First-principles data

crystal; space group; system; method; remark; density of states within about 0.4 eV of the Fermi level [states/eV per atom]
IrMoO5; Amm2; Al_Ir defect, 1 in 4; HSE06; doubtful; 0.140